First-principles data

We ran transition-state theory on r2SCAN+rVV10 with PBEsol's prefactor on a single Cu adatom at a B-type step on Cu(111) with Ti in every other edge site (remark: this method missed its lab check on barriers; the slab's magnetism may be an artefact; the added element's arrangement is assumed; only a scale, as the barrier is under 3 kT) and found that its terrace site-to-site jump frequency per path at 25 °C is 2.8e+11 s⁻¹, its terrace site-to-site jump frequency per path at 100 °C is 4.2e+11 s⁻¹, its terrace site-to-site jump frequency per path at 250 °C is 6.6e+11 s⁻¹ and its terrace site-to-site jump frequency per path at 400 °C is 8.5e+11 s⁻¹. We ran detailed balance with unit sticking on rev-vdW-DF2 on surface-bound CH3CH2CH2CH3 on (210)-oriented HfSi (silicon termination, axial lengths b < c < a) (remark: this method missed its lab check on binding energies) and found that its log10 of the rate constant for desorption in s⁻¹ at 200 °C is 10.6, its log10 of the rate constant for desorption in s⁻¹ at 300 °C is 11.5 and its log10 of the rate constant for desorption in s⁻¹ at 400 °C is 12.0.